First-principles data

1. YAlTa2O8 (space group P2): SevenNet-0 (machine-learned potential) lowest Γ-point phonon frequency excluding acoustic modes (imaginary reported as negative) 81.72 cm⁻¹
2. Ca₂Ni₂O₅ (space group P4/mmm, no. 123), under biaxial strain of +3.6% in the (110) plane: r²SCAN volume per atom 11.6 A^3/atom
3. TaP (space group I41md), +0.8% uniaxial strain along [110]: r²SCAN volume per atom 15.8 A^3/atom
4. Sc4In3N7 (space group I4/mmm), +1% biaxial strain in the (001) plane: PBEsol CBM effective mass 0.30 m_0
5. RbHg₂ScTe₄ (space group I222, no. 23): rev-vdW-DF2 CBM effective mass 0.44 m_0
6. Hf4InGa (space group Cmmm), +2.4% uniaxial strain along [010], other dimensions held: r²SCAN near-Fermi-level density of states (DOS, window half-width ≈ 0.2 eV) 0.363 states/eV per atom, strain-induced change in total energy 4.881 meV per atom, uniaxial tensile stress (negative in compression) 3.072 GPa
7. V₂PdSi₂ (space group P4/mbm, no. 127): r²SCAN volume per atom 13.3 A^3/atom
8. AgBiS (space group P1, no. 1), 2 GPa: PBEsol volume per atom 23.9 A^3/atom
9. Al7As4Sb3 (space group R3), +1.6% uniaxial strain along [0001]: LDA CBM effective mass 0.35 m_0
10. Al₂Ti₂O₇ (space group C2/c, no. 15), 3 GPa: r²SCAN longest O–neighbour distance in the first coordination sphere 1.974 Å, volumetric change -2.698 %
11. LaAg₂Ga₂ (space group I4/mmm, no. 139): r²SCAN E_f -0.47 eV per atom
12. BaPdF₅ (space group Immm, no. 71), under biaxial strain of +0.5% in the (001) plane: r²SCAN volume per atom 19.0 A^3/atom
13. Y₂Ni₄AlGe₃ (space group P4̄m2, no. 115): PBEsol (remark: without LO-TO splitting) ω_max(Γ) 331 cm⁻¹
14. ZnTe (zinc telluride) (space group P4/nmm, no. 129): HSE06 calculated minimum vertical band gap 1.133 eV [measured: ZnTe (F-43m): band gap = 2.26 eV (298 K)]
15. HfRu₂TiN₂ (space group Pm, no. 6): r²SCAN volume per atom 12.4 A^3/atom
16. Y4Au2ZnGa (space group R-3m): PBEsol stiffness matrix element C33 124.5 GPa, stiffness matrix element C44 25.24 GPa, Poisson's ratio (Voigt–Reuss–Hill average) 0.342, polycrystalline longitudinal sound velocity 3.836 km/s, S-wave velocity of the polycrystalline material 1.881 km/s, elastic Debye temperature θD 223.2 K
17. AgTiSnS4 (space group Imma): v2-sregTM near-Fermi-level density of states (DOS, window half-width ≈ 0.4 eV) 0.324 states/eV per atom
18. BaCrV₂O₈ (space group P3̄m1, no. 164): BLYP net magnetization 0.17 Bohr magnetons per atom
19. Zn2GeO4 (space group R-3), -3% uniaxial strain along [0001]: PBEsol lowest Γ-point phonon frequency excluding acoustic modes (imaginary reported as negative) 61.48 cm⁻¹
20. thortveitite-type Sc2Ge2O7 (space group C2/m), at 12 GPa: r²SCAN strong optical absorption onset E_onset at 10 μm⁻¹ 5.822 eV, optical reflectivity at a wavelength of 589 nm 9.871 %, real refractive index (589 nm) 1.916, extinction coefficient k at 589 nm 0.000, extinction coefficient k at 193 nm 0.477 [measured: Sc2Ge2O7 (C2/m) at ambient pressure: refractive index = 1.847]
21. Cu₄CdSi₂S₇ (space group C2, no. 5): HSE06 E_f -0.63 eV per atom
22. Ta₃Co₃Cu₄ (space group P3m1, no. 156): PBEsol near-Fermi-level density of states (DOS, window half-width ≈ 0.2 eV) 0.939 states/eV per atom, degree of spin polarisation around EF -39.76 %, largest atomic spin magnetic moment 1.692 Bohr magnetons
23. Ag₂ClI (space group P3m1, no. 156), +0.5% [112̄0] uniaxial strain: PET-OMAD-S (machine-learned potential) strain-induced change in total energy 0.031 meV per atom, uniaxial tensile stress (negative in compression) 0.068 GPa
24. CrTi₃C₂N₂ (space group P6̄m2, no. 187): r²SCAN E_f -0.73 eV per atom